According to PET-OMAD-S (machine-learned potential), monoclinic Y6As4PBi (C2/m, no. 12) has an incompressibility of 75 GPa.
According to HSE06, the (001) face of orthorhombic strontium tin oxide (Pnma, no. 62) (11.4-Å-thick slab) has a calculated VBM–CBM gap of 2.94 eV. When bulk SrSnO3 (perovskite, Pnma) is measured, the optical gap is 4.06 eV.
At the r²SCAN level, the (010) surface of Ca3PdNi (P21/m) (4.2 Å film) shows an E_surf of 0.71 J/m2.
According to r²SCAN, germanium substituting for gallium (Ge_Ga) (next to 6 Cr, 4 Ga and 4 Mn) in tetragonal Cr3MnGa2 (P4mm, no. 99) (1-in-8 replacement) has a ΔE_sub of 0.30 eV.
According to HSE06, the (111) face of cubic Ca2RuH6 (Fm-3m, no. 225) (8.2-Å-thick slab) has a calculated lowest direct bandgap of 3.968 eV.
At the PET-OMat-S (machine-learned potential) level, Bi substituting for Te in Rb2Cu2HfTe4 (C222) (1 in 16) shows a ΔE_sub of 1.88 eV.
According to PBEsol, the (100) face of monoclinic Co2Pt5Ni3 (C2/m, no. 12) (8.1-Å-thick slab) has a mean nearest-neighbor separation of 2.515 Å, a film thickness (nucleus to nucleus) of 7.072 Å and a shortest interatomic distance of 2.447 Å.
At the PBEsol level, nickel substituting for manganese (Ni_Mn) in orthorhombic Mn2CoB2 (Cmmm, no. 65) (8.33% Ni doping) shows a D(E) averaged from about 0.4 eV below to about 0.4 eV above EF of 0.753 states/eV per atom, a spin polarisation in the vicinity of the Fermi level of -4.39 %, a cell spin magnetic moment of 27.63 μB and a largest on-site spin moment of 1.981 μB.
According to PBEsol, Mg15AuC24 (Cm) (remark: doubtful: the moment doesn't fit the electron count, so bands are partly filled on this k-mesh) has a largest on-site spin moment of 0.133 μB.
According to r²SCAN, the (101) face of tetragonal Mg2PdSn2 (I4_1/amd, no. 141) (9.1-Å-thick slab) has an E_surf of 0.65 J/m2.
At the SCAN+rVV10 level, germanium substituting for indium (Ge_In) in triclinic InAl3B2P6 (P1, no. 1) (1-in-4 replacement) shows a calculated maximum gap around the Fermi energy of 0.972 eV and a calculated energy separation between the highest filled and lowest empty states of 0.000 eV.
At the LDA level, sodium substituting for magnesium (Na_Mg) in rhombohedral Mg2Sc3MnS8 (R-3m, no. 166) (1-in-4 replacement) shows a D(E) averaged from about 0.4 eV below to about 0.4 eV above EF of 0.128 states/eV per atom, a spin polarisation in the vicinity of the Fermi level of 60.34 %, a cell spin magnetic moment of 6.997 μB and a largest on-site spin moment of 3.578 μB.
At the HSE06 level, a neutral missing copper atom (v_Cu) (next to 4 Cu, 4 Mo and 4 Pt) in tetragonal Mo3Pt2Cu3 (P-4m2, no. 115) (simulation box of 32 atoms) shows a D(E) averaged from about 0.4 eV below to about 0.4 eV above EF of 0.460 states/eV per atom.
At the PET-OMat-S (machine-learned potential) level, the (010) face of monoclinic FeTi2Si2 (C2/m, no. 12) (3.7-Å-thick slab) shows an E_surf of 2.24 J/m2.
According to PBEsol, neutral aluminum on the magnesium site (Al_Mg) in orthorhombic SrMgInAl2 (Imm2, no. 44) (25-atom supercell, referenced to the pure elements) has a formation energy of 0.07 eV.
According to GFN1-xTB (tight binding), tetragonal CaPb4TeSe4 (I4/m, no. 87) has a mixing energy relative to CaPb4Te5 and CaPb4Se5 in the I4/m structure of -9.150 meV atom⁻¹.